Calculated properties

magnesium monoxide, magnesium divacancy (v$_{\mathrm{Mg}}$–v$_{\mathrm{Mg}}$), charge -2, spin 1, about D2h symmetry, nucleus: Mg with 6 O at 2.01 to 2.16 Å, 2.04 Å from the atom with the most spin, mean of 4 alike by DD-PBE0 on HSE06 geometries (remark: the isotropic part lacks core polarization) → isotropic ²⁵Mg hyperfine coupling a 1.38 MHz, axial ²⁵Mg hyperfine coupling b (A∥ = a + 2b) -0.40 MHz
α-quartz SiO2 in P3221, Mg on Si's site next to P on Si's site, charge 0, spin 1/2, about C1 symmetry, nucleus: Mg with 4 O at 1.83 to 1.99 Å, part of the defect, 1.99 Å from the atom with the most spin by HSE (remark: HSE06, which gave the structure, may spread the hole too far; the isotropic part lacks core polarization) → isotropic ²⁵Mg hyperfine coupling a 3.34 MHz, axial ²⁵Mg hyperfine coupling b (A∥ = a + 2b) -0.22 MHz